Ba₃TlN (C2/m, no. 12) | r2SCAN | incompressibility 19 GPa
TbPdGa₂ (Cmcm, no. 63) | r2SCAN | incompressibility 108 GPa
MgNi₂Bi₄ (Cmcm, no. 63) | r2SCAN+rVV10 | incompressibility 42 GPa
Li6AuSn (R-3m) | r2SCAN+rVV10 | incompressibility 33 GPa
Co2Sn13 (P-1) | r2SCAN | incompressibility 54 GPa
orthorhombic perovskite NdLuO₃ | r2SCAN+rVV10 | incompressibility 164 GPa
Sc₅Te₂ (Cmcm, no. 63) | PBEsol | incompressibility 73 GPa
Cu₂InBSe₄ (I4̄, no. 82) | r2SCAN+rVV10 | incompressibility 79 GPa
Ti₂SnO₆ (C2/m, no. 12) | r2SCAN+U | incompressibility 207 GPa
Ruddlesden–Popper Sr3Ti2O7 (I4/mmm) | r2SCAN+U | incompressibility 154 GPa
Sr4As2O (I4/mmm) | r2SCAN | incompressibility 51 GPa
TiNiAs2 (P-3m1) | r2SCAN | incompressibility 137 GPa